Simulation summary

Formula & Space group & Theory & G$_H$ [GPa] & VRH Young's modulus [GPa] & Stiffness matrix element C11 [GPa] & Stiffness matrix element C12 [GPa] & Stiffness matrix element C13 [GPa] & Stiffness matrix element C33 [GPa] \\
\hline
BeRb$_2$Cs$_2$P$_2$ & R$\bar{3}$m, No. 166 & PET-OMAD-S (machine-learned potential) & 4.33 & 11.89 & 23.94 & 11.92 & 8.10 & 35.54 \\